Calculated properties

According to rev-vdW-DF2, the reaction Ir(Me-amd)(CO)* → Ir(Me-amd)* + CO* on Si-terminated IrSi(011) (axes b < a < c) precovered with 15.3 Si per nm² (1.57 nm² cell, Me-amd: N,N'-dimethylacetamidinate) (remark: this method missed its lab check on clean surfaces' barriers; the surface itself rearranges; the layer is metastable) has an activation barrier from the adsorbed reactant of 0.95 eV and an energy of the transition state less that on the clean surface, both relative to the gas of -0.81 eV. At the rev-vdW-DF2 level, Al/Ru-terminated RuAl(110) with adsorbed CH₃C(CH)CH₃ (remark: this method missed its lab check) shows a formation energy (against CH4(g) and H2(g)) of 2.52 eV. At the RPBE//r2SCAN+rVV10 level, the reaction O-Co(C5H5)* + H2O → O-Co(OH)* + CpH (co-reactant's ligand exchange; following O-H* + CoCp2 → O-Co(C5H5)* + CpH; the grafted Co is bonded to two O of the surface) on hydroxylated monoclinic HfO2(-111), with 2.3 terminal OH and 2.3 bridging OH per nm² (1.31 nm² cell) (remark: not checked against measurements) shows an adsorption energy before reaction (negative if bound) of -0.67 eV, a reaction energy (from the separated reactants to the separated products) of 0.31 eV, a reaction energy (from the separated reactants to the adsorbed products, before desorption) of -0.24 eV and a desorption energy of the gaseous product of 0.55 eV. At the PW6B95-D3(BJ)//ωB97X-D3(BJ) level, the gas-phase protolysis PtCl2(CO)2 + PH3 → Pt(PH2)Cl(CO)2 + HCl (remark: the same calculation in ωB97M-V missed its lab check on transition metals' reaction enthalpies) shows a reaction enthalpy at 298 K of -6.4 kJ/mol. At the r2SCAN level, platinum replacing hafnium (PtHf) in HfZrO₄ (P1̄) (an ordered alloy) shows a Bader charge of the Pt atom (defect charge +2) of 1.93 e, a Bader charge of the Pt atom (defect charge +1) of 1.82 e, a Bader charge of the Pt atom (defect charge 0) of 1.65 e, a Bader charge of the Pt atom (defect charge -2) of 0.90 e and a Bader charge of the Pt atom (defect charge -4) of 0.01 e. At the HSE06 on r2SCAN geometries level, an O atom (bonded to 2 In and 1 Ga; 2.59 Å from the defect) at an O vacancy holding one H (charge +1; as H on metal; the missing O was bonded to 3 In and 1 Ga; nearest metals In at 2.0 Å, In at 2.4 Å, Ga at 2.5 Å, In at 2.6 Å and In at 2.8 Å) in a-In-Ga-O (cation ratio In:Ga = 3:1) (remark: such values missed their lab check; a learned potential made the glass; includes a lasting rearrangement of the glass) shows a quadrupole coupling C_Q of ¹⁷O of 5.39 MHz. At the LDA level, a P-stacked bilayer of GaSe-type AlS on the sliding path AbbA/BccB → AbbA/CaaC (sites lettered from the bottom, anions in capitals) (remark: not checked against measurements; the LDA lacks long-range dispersion) shows an interlayer binding energy of 8.00 meV/Å². At the r2SCAN+rVV10 level, wurtzite-structure AlN containing 16.7 at.% zinc and 16.7 at.% silicon relative to total cations ((0001) film at +1% biaxial strain, one quasi-random Al32Zn8Si8N48 cell, lowest unconstrained path found for polarization reversal in 48 formula units) shows a volume per cation site (at the transition state) of 21.35 Å³, a c/a ratio (at the transition state) of 1.610 and a theoretical band gap (at the transition state) of 2.81 eV. According to transition-state theory on HSE06-D3(BJ)//r2SCAN+rVV10 with a CCSD(T) cluster correction, the reaction O-InMe2* + MeNH2 → O-InMe(NHMe)* + CH4 (co-reactant's ligand exchange; following O-H* + InMe3 → O-InMe2* + CH4; the grafted In is bonded to one O and one OH of the surface) on α-cristobalite SiO₂(101) slab with 4.9 single Si–OH groups per square nanometer of surface (1.63 nm² cell) (remark: r2SCAN+rVV10 missed its lab check on barriers) has a log10 of the rate constant of crossing the barrier in s⁻¹ (from the adsorbed state, 100 °C) of -4.9, a log10 of the rate constant of crossing the barrier in s⁻¹ (from the adsorbed state, 200 °C) of -1.3, a log10 of the rate constant of crossing the barrier in s⁻¹ (from the adsorbed state, 300 °C) of 1.1 and a log10 of the rate constant of crossing the barrier in s⁻¹ (from the adsorbed state, 400 °C) of 2.8. According to optB88-vdW//rev-vdW-DF2, Ir(hfac)(CO)₂* → Ir(CF₃C(O)CC(CF₃)O)(CO)₂* + H* on Ir(111) with 23.0 B atoms nm⁻² preadsorbed (1.61 nm² cell, hfac: hexafluoroacetylacetonate) (remark: the same calculation in rev-vdW-DF2 missed its lab check on clean surfaces' barriers; the layer has a lower arrangement that the search missed; the surface itself rearranges; the layer rearranges into a higher form than its reference, and a lower one may exist; the search may have missed a lower arrangement of the layer) has an energy of the transition state relative to the gas-phase reactant of -1.64 eV and an energy of the transition state less that on the clean surface, both relative to the gas of 0.02 eV. According to PBEsol, Be at the coincidence interface of Cu(111) with bcc Ta(110) (one solute atom per 0.78 nm², matched at 14:10 surface cells, rotated by 10.2°, Ta strained by 3.1% and -2.7%) (remark: the same calculation in r2SCAN missed its lab check; an idealized interface, with no sites tried inside the Ta; the conductor would break within itself first) has a Rice-Wang change in the work of separation per solute atom (negative if embrittling) (solute on the Ta fracture surface) of 0.97 eV. At the HSE06 on r2SCAN geometries level, an O atom (bonded to 2 In and 1 Ga; 2.83 Å from the defect) at an O vacancy holding two H (charge 0; as two H on metals; the missing O was bonded to 3 Ga; nearest metals Ga at 1.6 Å, Ga at 2.1 Å, Ga at 2.4 Å, In at 3.3 Å and Ga at 3.4 Å) in a-In-Ga-O (cation ratio In:Ga = 1:1) (remark: such values missed their lab check; a learned potential made the glass; includes a lasting rearrangement of the glass; the sign means little, as η is near 1) shows a quadrupole coupling C_Q of ¹⁷O of 4.51 MHz. At the RPBE level, Au_6 on clean RuO₂(110) (lowest form found, unreacted with the surface) (remark: the same calculation in r2SCAN+rVV10 missed its lab check; the slab's magnetism may be an artefact) shows a binding energy per atom against isolated adatoms (positive if bound) of 0.79 eV, an energy to detach one atom as an isolated adatom of 1.10 eV, an energy per atom relative to the bulk metal of 0.52 eV, a binding energy per atom against free atoms (positive if bound) of 1.93 eV, an energy to split into adsorbed clusters of 4 and 2 atoms of 0.90 eV and an energy to split into adsorbed clusters of 3 and 3 atoms of 0.11 eV. According to PBE0-D3(BJ) on r2SCAN+rVV10 geometries, one He atom in non-crystalline Hf₂Si₂O₅N₂ (remark: not checked against measurements; a learned potential made the glass; in some cells a structure isn't fully relaxed) has a solution energy at the lowest site (from the free gas, negative if bound, median over 5 cells) of -0.02 eV. At the r2SCAN level, interstitial hydrogen in amorphous indium magnesium oxide (In:Mg = 5:1) (remark: a learned potential made the glass; not checked against measurements; some of its traps are shallow in r2SCAN, and may ionise in a larger cell) shows a standard deviation over sites of the energy as a hydroxyl beside two trapped electrons less that as a hydride (charge -1) of 0.48 eV. At the LAK on r2SCAN geometries level, an O atom (bonded to 3 In and 1 Zn; 3.58 Å from the defect) at an O vacancy with one H 4.0 Å away (charge -1; as H on metal; the missing O was bonded to 2 In and 2 Zn; the metals nearest to the vacant site are Ga at 1.6 Å, In at 1.6 Å, Zn at 2.1 Å, Ga at 3.2 Å and Zn at 3.4 Å) in non-crystalline In–Ga–Zn oxide with [In]:[Ga]:[Zn] = 3:1:1 (remark: such values missed their lab check; a learned potential made the glass; it may ionize in a larger cell; metals trap two of the electrons, and in HSE06 such forms are almost never as stable as charge +1) shows a quadrupole coupling C_Q of ¹⁷O of 1.90 MHz.